First-principles data

Crystal  Symmetry  System  Theory  Result
Ga2N3P3Sb4  P3m1  on the lattice of Ga2Al4N3P3  PBEsol  D(E) averaged from about 0.4 eV below to about 0.4 eV above EF 0.293 states/eV per atom
Au3BiGaSb  P21/m  -  WC  D(E) averaged from about 0.4 eV below to about 0.4 eV above EF 0.373 states/eV per atom
Ru2Cu3PtAl6  P4/mmm  -  PBEsol  D(E) averaged from about 0.4 eV below to about 0.4 eV above EF 0.284 states/eV per atom; Voigt–Reuss–Hill shear modulus 71.39 GPa; Young's modulus (Voigt–Reuss–Hill average) 187.5 GPa; C11 230.4 GPa; C12 129.2 GPa; C13 144.5 GPa
AlCoTi3W  Amm2  -  MS-PBEl  D(E) averaged from about 0.4 eV below to about 0.4 eV above EF 0.732 states/eV per atom; DOS spin polarization near EF 17.11 %; largest single-site spin moment (m_max) 1.506 μB